rVV10 gives rhombohedral Bi2PbS4 (space group R-3m) a C13 of 26.27 GPa, a C33 of 48.34 GPa, a C44 of 25.14 GPa and a ν_H of 0.258.
DFT (PBEsol) predicts that rhombohedral SnTi2N (space group R-3m) has a C13 of 89.54 GPa, a C33 of 257.7 GPa, a C44 of 42.86 GPa, a ν_H of 0.314, a polycrystalline longitudinal sound velocity of 5.859 km/s and an aggregate shear-wave velocity V_S of 3.049 km/s.
DFT (PBEsol) gives tetragonal Bi3GaMn2 (space group P-4m2) a C13 of 46.01 GPa, a C33 of 120.7 GPa, a C44 of 25.20 GPa, a maximum local spin moment of 3.458 Bohr magnetons, a ν_H of 0.306 and a polycrystalline longitudinal sound velocity of 3.059 km/s.
hybrid DFT (HSE06) predicts that tetragonal InGd2CaS (space group P4/mmm) (remark: not the ground state) has a C13 of 11.74 GPa, a C33 of 120.4 GPa, a C44 of 22.93 GPa, a maximum local spin moment of 7.179 Bohr magnetons, a ν_H of 0.242 and a polycrystalline longitudinal sound velocity of 4.181 km/s.
DFT (PBEsol) predicts that rhombohedral Zn2Cd2Be3Se7 (space group R3m) has a C13 of 40.42 GPa, a C33 of 136.5 GPa, a C44 of 24.79 GPa, a ν_H of 0.306, a polycrystalline longitudinal sound velocity of 4.421 km/s and an aggregate shear-wave velocity V_S of 2.337 km/s.
DFT (r2SCAN) predicts that anti-CdI2-type Ti2O has a C13 of 119.9 GPa, a C33 of 376.8 GPa, a C44 of 121.7 GPa, a ν_H of 0.246, a polycrystalline longitudinal sound velocity of 8.395 km/s and an aggregate shear-wave velocity V_S of 4.870 km/s.
HSE12s gives tetragonal GaCd2CuTe4 (space group I-4) a C13 of 36.10 GPa, a C33 of 59.71 GPa, a C44 of 26.64 GPa, a ν_H of 0.307, a polycrystalline longitudinal sound velocity of 3.514 km/s and an aggregate shear-wave velocity V_S of 1.854 km/s.
HISS+SOC predicts that tetragonal AlInZnTe4 (space group I-4) has a C13 of 25.30 GPa, a C33 of 50.05 GPa, a C44 of 27.67 GPa, a ν_H of 0.245, a polycrystalline longitudinal sound velocity of 3.335 km/s and an aggregate shear-wave velocity V_S of 1.937 km/s.
DFT (PBEsol) gives SrCa2Se3 (space group P-3m1) a C13 of 33.11 GPa, a C33 of 83.64 GPa, a C44 of 40.47 GPa, a ν_H of 0.232, a polycrystalline longitudinal sound velocity of 4.711 km/s and an aggregate shear-wave velocity V_S of 2.784 km/s.
DFT (PBEsol) gives trigonal ordered AlAs0.75Sb0.25 (space group P3m1) a C13 of 33.44 GPa, a C33 of 136.6 GPa, a C44 of 27.88 GPa, a ν_H of 0.276, an empirically estimated Vickers hardness of 5.252 GPa and a polycrystalline longitudinal sound velocity of 5.385 km/s.
rVV10 predicts that rhombohedral LaH2I (space group R-3m) has a C13 of 11.03 GPa, a C33 of 46.65 GPa, a C44 of 10.32 GPa and a ν_H of 0.255.
hybrid DFT (HSE06) gives tetragonal SnLa2Se (space group P4/mmm) a C13 of 17.11 GPa, a C33 of 148.8 GPa, a C44 of 23.61 GPa, a ν_H of 0.261, a polycrystalline longitudinal sound velocity of 4.060 km/s and an aggregate shear-wave velocity V_S of 2.310 km/s.